Ga-Zn-O in the amorphous phase (Ga:Zn at. ratio 2:1), O atom (bonded to 2 Ga and 1 Zn; 3.46 Å from the defect) at an O vacancy with one H 2.8 Å away (charge -1; as H on metal; the missing O was bonded to 2 Ga and 1 Zn; the metals nearest to the vacant site are Ga at 1.5 Å, Ga at 1.5 Å, Zn at 2.6 Å, Ga at 3.5 Å and Zn at 3.5 Å) by DFT (r2SCAN) (remark: not checked against measurements; a learned potential made the glass; metals trap two of the electrons; without the cell's charged background, about 0.2 eV higher per unit of positive charge; with the core hole its sign may differ) -> initial-state O 1s binding-energy shift (relative to its element's mean in the defect-free film) 0.23 eV, initial-state O 1s binding-energy shift (relative to the same atom without the defect) -0.06 eV
Ga-Zn-O in the amorphous phase (Ga:Zn at. ratio 1:2), O atom (bonded to 3 Ga; 3.36 Å from the defect) at an O vacancy (charge +2; the missing O was bonded to 1 Ga and 3 Zn; nearest metals Zn at 2.5 Å, Zn at 2.7 Å, Zn at 2.8 Å, Zn at 2.9 Å and Ga at 3.0 Å) by DFT (r2SCAN) (remark: not checked against measurements; a learned potential made the glass; includes a lasting rearrangement of the glass; without the cell's charged background, about 0.2 eV higher per unit of positive charge; with the core hole its sign may differ) -> initial-state O 1s binding-energy shift (relative to its element's mean in the defect-free film) 0.72 eV, initial-state O 1s binding-energy shift (relative to the same atom without the defect) -0.19 eV
amorphous phase of In-Ga-Zn-O with 1:1:2 cation stoichiometry, O atom (of a hydroxyl; neighbours Ga at 1.85 Å (which has 4 O), Zn at 1.97 Å (4 O); H at 0.996 Å; 1.0 Å from the defect) at interstitial H (charge -1; as a hydroxyl; nearest metals Ga at 2.3 Å, Zn at 2.5 Å, Ga at 2.5 Å, Ga at 2.8 Å and Zn at 3.0 Å) by DFT (r2SCAN) (remark: not checked against measurements; a learned potential made the glass; metals trap two of the electrons, and in HSE06 such forms are almost never as stable as charge +1; includes a lasting rearrangement of the glass; without the cell's charged background, about 0.2 eV higher per unit of positive charge; with the core hole its sign may differ) -> initial-state O 1s binding-energy shift (relative to its element's mean in the defect-free film) 0.40 eV, initial-state O 1s binding-energy shift (relative to the same atom without the defect) -0.16 eV
Ga-Zn-O in the amorphous phase (Ga:Zn at. ratio 5:1), O atom (bonded to 2 Ga and 1 Zn; 3.98 Å from the defect) at an O vacancy (charge 0; the missing O was bonded to 3 Ga; nearest metals Ga at 1.5 Å, Ga at 1.6 Å, Ga at 2.2 Å, Ga at 3.1 Å and Zn at 3.5 Å) by DFT (r2SCAN) (remark: not checked against measurements; a learned potential made the glass; with the core hole its sign may differ) -> initial-state O 1s binding-energy shift (relative to its element's mean in the defect-free film) 0.25 eV, initial-state O 1s binding-energy shift (relative to the same atom without the defect) 0.00 eV
amorphous In-Zn oxide (In:Zn = 5:1), O atom (bonded to 3 In and 1 Zn; 3.46 Å from the defect) at an O vacancy holding one H (charge +1; as H on metal; the missing O was bonded to 4 In; nearest metals In at 2.0 Å, In at 2.3 Å, In at 2.5 Å, In at 2.9 Å and Zn at 3.4 Å) by DFT (r2SCAN) (remark: not checked against measurements; a learned potential made the glass; without the cell's charged background, about 0.2 eV higher per unit of positive charge; with the core hole its sign may differ) -> initial-state O 1s binding-energy shift (relative to its element's mean in the defect-free film) 0.07 eV, initial-state O 1s binding-energy shift (relative to the same atom without the defect) 0.11 eV
In-Zn-O in the amorphous phase (In:Zn at. ratio 1:5), O atom (bonded to 4 Zn; 3.19 Å from the defect) at interstitial H (charge +1; as a hydroxyl; nearest metals Zn at 2.3 Å, Zn at 2.4 Å, Zn at 2.8 Å, Zn at 2.8 Å and Zn at 2.8 Å) by DFT (r2SCAN) (remark: not checked against measurements; a learned potential made the glass; without the cell's charged background, about 0.2 eV higher per unit of positive charge; with the core hole its sign may differ) -> initial-state O 1s binding-energy shift (relative to its element's mean in the defect-free film) -0.13 eV, initial-state O 1s binding-energy shift (relative to the same atom without the defect) 0.02 eV
amorphous In-Ga-Zn oxide (In:Ga:Zn = 1:1:4), O atom (bonded to 2 In and 2 Zn; 2.95 Å from the defect) at interstitial H (charge +1; as a hydroxyl; nearest metals Zn at 2.4 Å, Zn at 2.5 Å, Zn at 2.5 Å, Zn at 2.7 Å and In at 3.2 Å) by DFT (r2SCAN) (remark: not checked against measurements; a learned potential made the glass; without the cell's charged background, about 0.2 eV higher per unit of positive charge; with the core hole its sign may differ) -> initial-state O 1s binding-energy shift (relative to its element's mean in the defect-free film) 0.07 eV, initial-state O 1s binding-energy shift (relative to the same atom without the defect) 0.08 eV
amorphous phase of In-Ga-Zn-O with 3:1:1 cation stoichiometry, O atom (bonded to 3 In; 3.32 Å from the defect) at interstitial H (charge -1; as a hydroxyl; nearest metals In at 2.3 Å, Zn at 2.3 Å, Zn at 2.6 Å, In at 2.7 Å and In at 2.8 Å) by DFT (r2SCAN) (remark: not checked against measurements; a learned potential made the glass; it may ionize in a larger cell; metals trap two of the electrons, and in HSE06 such forms are almost never as stable as charge +1; without the cell's charged background, about 0.2 eV higher per unit of positive charge; with the core hole its sign may differ) -> initial-state O 1s binding-energy shift (relative to its element's mean in the defect-free film) -0.58 eV, initial-state O 1s binding-energy shift (relative to the same atom without the defect) -0.16 eV
In-Zn-O in the amorphous phase (In:Zn at. ratio 2:1), O atom (bonded to 4 In; 3.15 Å from the defect) at interstitial H (charge -1; as H on metal; nearest metals Zn at 1.8 Å, In at 1.9 Å, Zn at 2.3 Å, Zn at 2.9 Å and In at 3.5 Å) by DFT (r2SCAN) (remark: not checked against measurements; a learned potential made the glass; usually not the lowest form at this charge; without the cell's charged background, about 0.2 eV higher per unit of positive charge; with the core hole its sign may differ) -> initial-state O 1s binding-energy shift (relative to its element's mean in the defect-free film) 0.01 eV, initial-state O 1s binding-energy shift (relative to the same atom without the defect) 0.13 eV
In-Zn-O in the amorphous phase (In:Zn at. ratio 1:3), O atom (bonded to 1 In and 3 Zn; to 1 In and 4 Zn without the defect; 3.06 Å from the defect) at an O vacancy holding two H (charge +2; as one H on metal and a hydroxyl; the missing O was bonded to 1 In and 3 Zn; nearest metals In at 1.9 Å, Zn at 2.2 Å, Zn at 2.2 Å, Zn at 2.3 Å and In at 3.3 Å) by DFT (r2SCAN) (remark: not checked against measurements; a learned potential made the glass; without the cell's charged background, about 0.2 eV higher per unit of positive charge; with the core hole its sign may differ) -> initial-state O 1s binding-energy shift (relative to its element's mean in the defect-free film) 0.04 eV, initial-state O 1s binding-energy shift (relative to the same atom without the defect) -0.11 eV
In-Ga-O in the amorphous phase (In:Ga at. ratio 1:5), O atom (bonded to 3 Ga; 2.81 Å from the defect) at an O vacancy holding one H (charge -1; as H on metal; the missing O was bonded to 4 Ga; nearest metals Ga at 1.4 Å, Ga at 1.8 Å, Ga at 2.3 Å, Ga at 2.5 Å and Ga at 3.3 Å) by DFT (r2SCAN) (remark: not checked against measurements; a learned potential made the glass; it may ionize in a larger cell; metals trap two of the electrons, and in HSE06 such forms are almost never as stable as charge +1; without the cell's charged background, about 0.2 eV higher per unit of positive charge; with the core hole its sign may differ) -> initial-state O 1s binding-energy shift (relative to its element's mean in the defect-free film) -0.66 eV, initial-state O 1s binding-energy shift (relative to the same atom without the defect) -0.18 eV
amorphous phase of In-Ga-Zn-O with 2:2:1 cation stoichiometry, O atom (bonded to 1 In, 1 Ga and 2 Zn; 3.36 Å from the defect) at interstitial H (charge +1; as a hydroxyl; nearest metals In at 2.7 Å, Zn at 2.9 Å, In at 3.0 Å, Zn at 3.0 Å and In at 3.0 Å) by DFT (r2SCAN) (remark: not checked against measurements; a learned potential made the glass; includes a lasting rearrangement of the glass; without the cell's charged background, about 0.2 eV higher per unit of positive charge; with the core hole its sign may differ) -> initial-state O 1s binding-energy shift (relative to its element's mean in the defect-free film) 0.64 eV, initial-state O 1s binding-energy shift (relative to the same atom without the defect) 0.13 eV